[HSE06] WZ GaAs, biaxial ε∥ = +1.5%, (11-20) plane: calculated smallest valence-to-conduction band gap at the same k-point = 0.967 eV, energy difference ΔE with respect to the unstrained lattice = 5.080 meV per atom, average in-plane stress (tensile positive) = 2.322 GPa; vs measured: unstrained GaAs (F-43m): band gap = 1.42 eV (300 K, bulk)